DFT results

orthorhombic Na5C4S2 (space group Cmcm) was studied in PBEsol with the coupling to phonons, where its Sommerfeld coefficient γ equals 5.11 mJ/(mol K²).
Within r2SCAN, the MnP-type PtGe (210) surface (space group Pnma) is found to have a work function of 5.0 eV.
tetragonal RhSr2O4 (space group I41/acd) was studied in r2SCAN, with independent particles, where its film's extinction coefficient k at 365 nm equals 0.73 and its film's refractive index n at 365 nm equals 2.10.
tetragonal AlTlMgGeAs4 (space group I-4) was studied in r2SCAN+rVV10, where its density equals 5.17 g/cm³, its energy above competing phases equals 43 meV/atom and its cohesive energy equals 3.32 eV/atom.